We ran scalar-relativistic Hartree-Fock on a neutral He atom interacting with a neutral Mo atom in vacuum (lowest-energy state found, with respect to the isolated atoms) (remark: not checked against measurements) and found that its potential energy of interaction with the atoms 0.7 Å apart is 76.09 eV, its potential energy of interaction with the atoms 0.8 Å apart is 48.92 eV, its potential energy of interaction with the atoms 0.9 Å apart is 32.27 eV, its potential energy of interaction with the atoms 1 Å apart is 21.59 eV, its potential energy of interaction with the atoms 1.1 Å apart is 14.57 eV and its potential energy of interaction with the atoms 1.2 Å apart is 9.953 eV.

We ran r2SCAN + Boltzmann transport with a constant mean free path on intermetallic La$_{7}$Rh$_{3}$ in P6$_{3}$mc (after r2SCAN structural relaxation) (remark: not checked against measurements) and found that its orbital MR (B ⊥ I, Bλ = 100 T nm, three-axis average) is 6.9 %, its orbital MR (B ⊥ I, Bλ = 1000 T nm, three-axis average) is 150 %, its orbital Δρ$_{∥}$/ρ$_{0}$ averaged over three axes at Bℓ = 100 T·nm is 2.6 % and its orbital Δρ$_{∥}$/ρ$_{0}$ averaged over three axes at Bℓ = 1000 T·nm is 36 %.

We ran HSE06 on r2SCAN+rVV10 geometries on SrTiO$_{3}$ perovskite ((111) thin film commensurately strained to LaNiO$_{3}$, film space group C2/m) (remark: not checked against measurements) and found that its calculated electronic band gap is 3.47 eV.

When orthorhombic Pca2_1 Hf$_{0.5}$Zr$_{0.5}$O$_{2}$ with Al and Ga on 6.25% and 6.25% of the cation sites and compensating V_O on 3.12% of the O sites (no applied stress, one quasirandom Hf$_{14}$Zr$_{14}$Al$_{2}$Ga$_{2}$O$_{62}$ supercell, lowest-energy route found for polarity inversion of 32 f.u., path unconstrained) is calculated with r2SCAN+rVV10 (remark: not checked against measurements; the polar phase is strongly distorted), the transition-state energy for polarization switching, relative to the initial polar state is 74.1 meV per formula unit.

When a rhenium substitutional on silicon ($\mathrm{Re_{Si}}$) in α-quartz SiO$_{2}$ (lowest-energy configuration for each charge state) is calculated with HSE06 (remark: the supercell may bias an open shell's anisotropy; not checked against measurements), the Fermi level above E$_{V}$ at which the stable charge state changes between +1 and 0, for a hydrostatic volume change of -1.5% is 3.829 eV, the Fermi level above E$_{V}$ at which the stable charge state changes between +1 and 0, for a hydrostatic volume change of +1.5% is 3.784 eV, the ε(+1/0) − E$_{VBM}$ at -2% biaxial (001) strain is 3.819 eV, the ε(+1/0) − E$_{VBM}$ at +2% biaxial (001) strain is 3.810 eV, the CTL (+1/0) from the valence band edge at -1% strain, [100] uniaxial loading, most favourable orientation is 3.806 eV and the CTL (+1/0) from the valence band edge at +1% strain, [100] uniaxial loading, most favourable orientation is 3.779 eV.

When a Ga atom (bonded to 4 O; 3.96 Å from the defect) at an O vacancy holding one H (charge +1; as H on metal; the missing O was bonded to 4 Zn; nearest metals Zn at 1.8 Å, Zn at 2.0 Å, Zn at 2.5 Å, Zn at 3.0 Å and Ga at 3.0 Å) in non-crystalline Ga-Zn oxide of metal composition Ga:Zn = 1:2 is calculated with HSE06 on r2SCAN geometries (remark: such values missed their lab check; a learned potential made the glass), the ⁷¹Ga NMR quadrupolar coupling parameter C_Q is 26.5 MHz.

When vacancy-mediated migration of sodium in NiSi (nickel silicide) in Pnma (at a Si lattice site with a paired Si vacancy, cell axes ordered b < a < c, rich limits bounded by the pure elements or by spontaneously forming vacancies, no competing compounds included) is calculated with r²SCAN (remark: this method missed its lab check; diffusion in real samples may be far faster), the Q with thermal equilibrium vacancies (Ni-rich limit) is 2.17 eV and the Q with thermal equilibrium vacancies (Si-rich limit) is 3.12 eV.

We ran r²SCAN on Ru on Zr's site in ZrN in Fm-3m (rich limits set by the pure elements or spontaneous vacancies, ignoring other compounds) (remark: not checked against measurements) and found that its Ru impurity formation energy in the Zr-rich limit, referenced to bulk Ru is 4.39 eV and its Ru impurity formation energy in the N-rich limit, referenced to bulk Ru is 2.17 eV.